| Crystal | Space group | System | Method | Remark | Result |
|---|---|---|---|---|---|
| hexagonal TaB2 | P6/mmm | zinc incorporated on the tantalum sublattice (Zn(Ta)) | r2SCAN meta-GGA | not checked against measurements; the ideal crystal is unstable in this method | defect formation energy of dissolved Zn, chemical potentials fixed by bulk Zn and bulk Ta 2.70 eV |
| cubic InAl3As4 | P-43m | palladium incorporated on the indium sublattice (Pd(In)), chemically ordered alloy | HSE06 hybrid DFT | - | maximum stable charge state 1 e |
| hydroxylated m-HfO2(-111) (2.3 terminal OH and 2.3 μ-OH per nm²) | - | band of the antisymmetric Mo-F stretch of F bonded to Mo (one mode per cell) at the reacting site before the step O-MoF5* + H2O → O-MoF4(OH)* + HF (earlier: MoF6 binds at O-H and loses F as HF), cell covering 1.3 square nanometres | rev-vdW-DF2 | other bonds also changed, which the equation doesn't show | average interatomic distance in the bonds that stretch 1.857 Å |
| IrAl | Pm-3m | Ta on Ir's site at the antiphase boundary on (110), with a shift of 1/2[1-11], after sliding sideways from the ideal structure | r2SCAN meta-GGA | - | distance between tantalum and its closest atom, for Ta on the site nearest the fault plane 2.652 Å; Q_Bader(Ta), far from the fault -0.31 e; nearest-neighbor distance of Ta far from the fault 2.652 Å; ΔV_rel at a site remote from the fault plane 6.0 Å^3 |
| isolated In atom adsorbed at the B-type ledge of Ru(0001) (triangular microfacet geometry) | - | - | transition-state theory on PBEsol | the same calculation in r2SCAN+rVV10 missed its lab check on barriers | single-path rate of adatom descent at the step via the hopping mechanism at 25 °C 120000 s⁻¹; single-path rate of adatom descent at the step via the hopping mechanism at 100 °C 3e+06 s⁻¹; single-path rate of adatom descent at the step via the hopping mechanism at 250 °C 1.2e+08 s⁻¹; single-path rate of adatom descent at the step via the hopping mechanism at 400 °C 9e+08 s⁻¹ |
| [Pd(C3H4N2)2(H2O)2]2+ cation in aqueous media | - | square planar, singlet, ligand bound by 2 ring N, protonated at ring N ×2; ligand, in any protonation state: pyrazole | B3LYP-D4/C-PCM with 12 explicit outer waters | - | d_av(Pd–N_ring) 1.993 Å; mean bond length ⟨Pd–O_w⟩ 2.062 Å; number of solute–H···OH₂ hydrogen bonds to the outer waters 6; hydrogen-bond number N_HB (donor: outer waters, acceptor: solute) 1 |
| initially bare Si(100), with buckled dimers (p(2×2)), then modified (added HCl: 1.7 per nm²) | - | recoil ejection of SiCl from the surface, kick along the outward normal to the group SiCl as a whole, which has 3 Si-Si bonds to the surface and whose Si lies 1.94 Å below the highest atom, 1.18 nm² cell at 0 K, one trajectory after a recoil of 9.443 eV | r²SCAN molecular dynamics | - | height gain of the SiCl after 124 fs 3.50 Å; height gain of the SiCl after 168 fs 4.01 Å |
| SiO2(101) (α-cristobalite, 4.9 single silanols/nm²) | - | gain peak (mostly the bend of OH bonded to Al and Si) in the infrared difference spectrum (after less before, reacting groups only, field normal to the surface, 20 cm-1 line width) of the step Al-O-H* + HfCl4 → Al-O-HfCl3* + HCl (earlier: AlMe3 monomer binds at O-H and loses Me as CH4, then H2O replaces the grafted group's Me with OH, releasing CH4 (twice)), cell covering 1.6 square nanometres | r²SCAN+rVV10 | not checked against measurements; the product may have lower forms | increase in I_IR per cell, reported as one line of the same peak amplitude 100 km/mol |
| HCOOH(ads) → HCOO(ads) + H(ads) on Ir(111) at a PF3 precoverage of 2.9 nm⁻² | - | 1.03 nm² of surface per periodic cell | harmonic transition-state theory on RPBE//rev-vdW-DF2 | - | log₁₀ of the forward rate constant k_f (s⁻¹) at 200 °C 9.2; log₁₀ of the forward rate constant k_f (s⁻¹) at 300 °C 9.8; log₁₀ of the forward rate constant k_f (s⁻¹) at 400 °C 10.3; log₁₀(k_−1/s⁻¹), reverse step, per site with θ = 1 for each reacting adsorbate, T = 300 °C 7.0 |
| Ta5N6 | P63/mcm | H migration by the interstitial mechanism | PBEsol on rescaled r²SCAN geometries | not checked against measurements; the real crystal is probably full of vacancies, unlike this ideal one | migration energy for three-dimensional diffusion excluding zero-point energy 2.61 eV; activation energy for three-dimensional migration including r2SCAN zero-point energy 2.56 eV |
| α-Al2O3 | - | interstitial tantalum atom (Ta(i)), charge -1, spin 1, about C1 symmetry, nucleus: O with 3 Al at 1.86 to 1.94 Å and 1 Ta at 2.14 Å, 2.14 Å from the atom with the most spin | r²SCAN on HSE06 geometries | this charge is never the stable one; the ground state is unsure | e²qQ/h for ¹⁷O -1.28 MHz; integrated spin magnetization in the atom's Voronoi volume 0.095 electrons |
| a-SiO2 on a-InGaZnO4 (model 2) | - | O atom (bonded to 1 Zn at 1.91 Å and 2 In at 2.10 to 2.23 Å; 2.7 Å from the defect's centre; 1.5 Å into the amorphous InGaZnO4 from the interface) at Cu on Ga's site with added H (charge 0; spin moment 1 μB; 3.6 Å into the amorphous InGaZnO4 from the interface) in a stack | HSE06 hybrid DFT | one small model of the interface; a lower structure may be missing | net charge on O from ground-state IAO population analysis -1.04 e |
| an NbOI2-type monolayer of HfOBr2 | - | in a form with no polar shift, on the polar form's lattice | DFT (PBEsol) | not checked against measurements; it has no polar well | relative energy vs. the polar state 0.0 meV per 8-atom cell |
| wurtzite AlN | - | strontium incorporated on the aluminum sublattice (Sr(Al)), charge +2, spin 3/2, about Cs symmetry, nucleus: Al with 4 N at 1.84 to 1.91 Å, 1.91 Å from the atom with the most spin, mean of 4 alike | PBEsol on HSE06 geometries | the ground state is unsure | integrated spin magnetization in the atom's Voronoi volume -0.002 electrons |
| gas-phase oxidative addition Ru(cod)(CO)2 + HCl → RuH(cod)Cl(CO)2 | - | cod: 1,5-cyclooctadiene | ωB97X-D3(BJ) | - | Hirshfeld partial charge on the Ru atom of the first reactant 0.24 e; length of the reacting Cl–H bond in the second reactant 1.28 Å; Mayer bond order in reactant 2 of the Cl–H bond involved in the reaction 0.99; Hirshfeld charge on Cl in the second reactant -0.13 e |
| Ru at the Σ13 (320)[001] symmetric tilt grain boundary in fcc Cu | - | most stable site, one solute atom per 0.69 nm² | r2SCAN meta-GGA | - | nearest Cu neighbour distance from the Ru solute 2.66 Å; Q_Bader(Ru solute) -0.15 e; Hirshfeld magnetic moment on the Ru solute atom 0.80 μ_B; Voronoi cell volume of the Ru solute 13.6 Å^3 |